First-principles data

| Compound | Symmetry | System | Method | Remark | Result |
|---|---|---|---|---|---|
| Ir3Sn4 | R-3m | - | PBEsol | - | formation energy from the elements -0.23 eV atom⁻¹ |
| BaGaIn2 (010) surface | Amm2 | 7.6 Å thick film | PBEsol | - | electronic density of states near the Fermi level (within about 0.2 eV) 0.627 states/eV per atom |
| Al6FeGe2 (10-10) surface | P-62m | 11.7 Å thick film | v2-sregTM | - | electronic density of states near the Fermi level (within about 0.2 eV) 0.247 states/eV per atom |
| Hf4O (110) surface | Fdd2 | 14.9 Å thick film | r2SCAN+rVV10 | - | electronic density of states near the Fermi level (within about 0.2 eV) 0.676 states/eV per atom |
| Ag2Li2S4Ti | I-42m | antimony incorporated on the titanium sublattice (Sb_Ti), substituted fraction x = 1/4 | vdW-DF-C09 | doubtful: it includes the strain energy of another functional's geometry | substitution energy E_sub 5.94 eV |
| AlGa5PSb5 | P1 | arsenic incorporated on the antimony sublattice (As_Sb) (site 5 of 5), substituted fraction x = 1/10 | HSE06 | - | calculated maximum gap around the Fermi energy 0.502 eV; calculated HOMO-LUMO energy gap ΔE_HL 0.502 eV |
| FePt2 | - | (10-10) film, about 13 Å thick, with Ru for the outermost Fe | r2SCAN | - | calculated E_g 0.00 eV |
| C2Hf3Sn MAX phase | - | aluminum incorporated on the tin sublattice (Al_Sn), substituted fraction x = 1/6 | r2SCAN | doubtful | substitution energy E_sub 0.07 eV |
| FePd3 | P63/mmc | cobalt incorporated on the iron sublattice (Co_Fe), substituted fraction x = 1/6 | HSE06 | doubtful: it includes the strain energy of another functional's geometry | substitution energy E_sub 0.77 eV |
| Rh5Sc4Zr (110) surface | P4/mmm | 9.0 Å thick film | r2SCAN | - | work function φ 4.05 eV |
| Cd3S4Sn | P4/mmm | neutral tin-on-cadmium antisite (Sn_Cd) (site 2 of 2), 32-atom host supercell | r2SCAN+rVV10 | - | electronic density of states near the Fermi level (within about 0.4 eV) 0.126 states/eV per atom |
| IOSc | C2/m | 2D sheet, 2-layer-thick film | rVV10 | - | EA 3.98 eV |